According to ωB97M-V/C-PCM//B3LYP-D4, cleavage of the Si-C bond in Si(OH)3-CH2F by aqueous F⁻, a cluster model for as-deposited and plasma-treated low-k dielectrics (3 additional explicit H₂O, etchant at 1 mol L⁻¹, associative reaction path) (remark: this method missed its lab check) has a Gibbs energy change ΔG for forming the prereaction complex from the separated reactants at 25 °C of 1.0 kJ mol⁻¹, a G(TS1) − G(separated reactants) for Si–F formation at 25 °C of 31.0 kJ mol⁻¹, a Gibbs free energy change for forming the intermediate adduct from the separated reactants at 25 °C of 13.7 kJ mol⁻¹, a G_rel(TS2) at 25 °C (Si–C bond rupture and H transfer, separated reactants = 0) of 118.9 kJ mol⁻¹ and a ΔG of the product complex vs. separated reactants (25 °C) of -80.2 kJ mol⁻¹. At the ωB97M-V/C-PCM//B3LYP-D4 level, Si–N bond cleavage in water of the SiON model cluster Si(OSiH3)3–NHSiH3 by HF2⁻ accompanied by NH4⁺ (3 additional explicit water molecules, 1 M preassociated etchant, associative pathway) (remark: this method missed its lab check) shows a Gibbs energy change ΔG for forming the prereaction complex from the separated reactants at 25 °C of 37.4 kJ mol⁻¹, a G_rel of the Si–F bond-forming, H-transfer transition state TS1 (25 °C, zero at separated reactants) of 61.3 kJ mol⁻¹, a free-energy difference at 25 °C (first intermediate, an adduct, minus separated reactants) of 36.6 kJ mol⁻¹, a Gibbs free energy of the second transition state (H transfer) relative to the separated reactants at 25 °C of 59.0 kJ mol⁻¹, a free energy of intermediate 2 (an adduct) with respect to the isolated reactants at 25 °C of 21.5 kJ mol⁻¹ and a ΔG(TS3, Si–N cleavage) vs. separated reactants at 25 °C of 33.2 kJ mol⁻¹. According to LC-ωPBE-D3(BJ)/SMD//B3LYP-D4, Ge-Si bond oxidation by H2O2 + NH3 in water (SiGe, cluster model Ge(SiH3)3-SiH3) (microsolvated by 3 additional waters, 1 M etchant with its components preassociated, oxidation via a stepwise route) (remark: this method missed its lab check) has a Gibbs energy change ΔG for forming the prereaction complex from the separated reactants at 25 °C of 27.9 kJ mol⁻¹, a G(TS1) − G(separated reactants) for Si–O formation at 25 °C of 60.9 kJ mol⁻¹, a Gibbs free energy change from the isolated reactants to the first intermediate, in which the bond remains intact, at 25 °C of 55.8 kJ mol⁻¹, a Gibbs energy at 25 °C of the second transition state, where the germanium–silicon bond breaks, referenced to infinitely separated reactants of 88.0 kJ mol⁻¹, a ΔG(INT2) vs. separated reactants (bond broken, site left vacant, 25 °C) of 59.5 kJ mol⁻¹ and a G_rel(TS3) referenced to separated reactants, Ge-O bond making and O-O bond breaking, 25 °C of 103.0 kJ mol⁻¹. According to PBE0-D3(BJ)/SMD//B3LYP-D4, aqueous-phase scission of the silicon–germanium bond in Si(GeH3)2(OH)-GeH3 (a molecular model for SiGe) by the NH2O⁻ ion (3 additional explicit H₂O, etchant at 1 mol L⁻¹, associative reaction path) (remark: this method missed its lab check) has a Gibbs energy change ΔG for forming the prereaction complex from the separated reactants at 25 °C of -25.4 kJ mol⁻¹, a G_rel of the Si–O bond-forming, H-transfer transition state TS1 (25 °C, zero at separated reactants) of 20.0 kJ mol⁻¹, a free-energy difference at 25 °C (first intermediate, an adduct, minus separated reactants) of -3.7 kJ mol⁻¹, a Gibbs free energy of the second intermediate (bond cleaved, new group on the central atom) relative to the separated reactants at 25 °C of -7.2 kJ mol⁻¹, a free energy of the H-transfer transition state TS3 relative to the isolated reactants at 25 °C of 1.8 kJ mol⁻¹ and a ΔG of the product complex vs. separated reactants (25 °C) of -67.5 kJ mol⁻¹. According to DLPNO-CCSD(T)/CBS//B3LYP-D4 plus ωB97M-V/SMD solvation, aqueous H2O2/HF oxidation of the Si-H bond, with Si(SiH3)(OH)2-H as a cluster model of silicon (microsolvated by 3 additional waters, 1 M etchant with its components preassociated, oxidation via a stepwise route) (remark: this method missed its lab check) has a Gibbs energy change ΔG for forming the prereaction complex from the separated reactants at 25 °C of 21.5 kJ mol⁻¹, a ΔG‡(TS1) relative to separated reactants (Si–O formation + 2 H transfers, 25 °C) of 78.3 kJ mol⁻¹, a Gibbs free energy change for forming the intermediate adduct from the separated reactants at 25 °C of 72.5 kJ mol⁻¹, a ΔG‡_TS2 vs. infinitely separated reactants, H-O formation, Si-H and O-O scission, 2 H transfers, 25 °C of 109.2 kJ mol⁻¹ and a ΔG of the product complex vs. separated reactants (25 °C) of -474.9 kJ mol⁻¹. At the r2SCAN-D4/SMD//B3LYP-D4 level, the F⁻-induced scission of the Zr–O bond of ZrF3-OSi(OH)3 (a model cluster for Zr silicate) in water (3 additional explicit H₂O, etchant at 1 mol L⁻¹, path starting with binding of the new group at the metal center) (remark: this method missed its lab check; includes the metal's uptake of water; the metal may hold too few waters; forms with a further bridge, which can be much lower, were left out) shows a Gibbs energy change ΔG for forming the prereaction complex from the separated reactants at 25 °C of -90.6 kJ mol⁻¹, a G(TS1) − G(separated reactants) for Zr–F formation at 25 °C of -56.7 kJ mol⁻¹, a ΔG of the first intermediate (bond unbroken, new non-aqua ligand on the metal) vs. separated reactants at 25 °C of -109.3 kJ mol⁻¹, a free energy of the second transition state (2 hydrogen transfers) with respect to the isolated reactants at 25 °C of -78.7 kJ mol⁻¹, a Gibbs free energy of the second intermediate (bond intact, new non-water ligand on the metal) relative to the separated reactants at 25 °C of -85.5 kJ mol⁻¹ and a ΔG of the product complex vs. separated reactants (25 °C) of -91.2 kJ mol⁻¹. According to r2SCAN-D4/SMD//B3LYP-D4, aqueous-phase scission of the tantalum–oxygen bond in TaO(OH)2-OTaO(OH)2 (a molecular model for Ta2O5) by the OH⁻ ion (with 6 extra water molecules treated explicitly, 1 mol L⁻¹ etchant, via hydrolysis) (remark: this method missed its lab check; includes the metal's uptake of water; the metal may hold too few waters; forms with a further bridge, which can be much lower, were left out) has a Gibbs energy change ΔG for forming the prereaction complex from the separated reactants at 25 °C of -149.7 kJ mol⁻¹, a ΔG‡ (Ta–O cleavage, 25 °C, vs. separated reactants) of -90.7 kJ mol⁻¹ and a ΔG of the product complex vs. separated reactants (25 °C) of -117.0 kJ mol⁻¹. According to r2SCAN-D4/SMD//B3LYP-D4, the cleavage of the Ge-H bond of Ge(SiH3)3-H (a cluster model of SiGe) by OH⁻ with N(CH3)4⁺ in aqueous solution (extra explicit H2O: 3, etchant: 1 mol/L, preassociated, pathway: direct, no adduct) (remark: this method missed its lab check) has a Gibbs energy change ΔG for forming the prereaction complex from the separated reactants at 25 °C of 32.0 kJ mol⁻¹, a relative free energy of the post-cleavage intermediate carrying a new group on its center (25 °C, sum of isolated reactants set to zero) of 109.5 kJ mol⁻¹ and a ΔG of the product complex vs. separated reactants (25 °C) of 17.6 kJ mol⁻¹.